Calculated properties

Crystal & Symmetry & Case & Functional & Remark & Computed bandgap energy [eV] & experiment \\
\hline
Ge2SnSiO8 & P1 & 1 + 1 superlattice & DFT (PBE) & - & 3.09 & - \\
orthorhombic titanium monoselenide & Pnma & - & DFT-LDA & - & 0.00 & - \\
hexagonal MoVS4 & P-6m2 & - & vdW-DF-cx & - & 0.00 & - \\
orthorhombic SnGe3 & Pmn2_1 & - & DFT (PBE) & - & 0.00 & - \\
InGaSb2 & P3m1 & 3 + 3 superlattice & PBEsol+D3(BJ) & - & 0.00 & Ga0.5In0.5Sb (alloy, F-43m): band gap = 0.43 eV \\
FeCoNi & I4mm & - & r2SCAN meta-GGA & - & 0.00 & - \\
orthorhombic InGaS2 & Pmn2_1 & - & r2SCAN meta-GGA & - & 1.64 & - \\
bismuth trisulfide & - & freestanding sheet & HSE06@PBE & - & 1.75 & - \\
Al2AsP & R3m & 1 + 1 superlattice & GW (G₀W₀@PBEsol) & - & 2.00 & - \\
tungsten telluride & - & freestanding sheet, bilayer, one layer rotated by 180°, Te directly above W & HSE06 hybrid DFT & - & 1.49 & - \\
trigonal Lu2Au2SnGe & P3m1 & (2,2) superlattice & optB88-vdW & - & 0.00 & - \\
hexagonal WTeSe & P6_3mc & - & DFT-LDA & - & 0.71 & - \\
Ti4GaSn & P-6m2 & 1 + 1 superlattice & PW91 & - & 0.00 & - \\
Na3As-type sodium phosphide & - & - & HSE06+D3(BJ) & - & 1.13 & - \\
trigonal W2S3Se & P3m1 & - & GW (G₀W₀@PBE) & doubtful & 1.28 & - \\
TiNbTa2Si8 & C222 & 2 + 2 superlattice & DFT (PBE) & - & 0.00 & - \\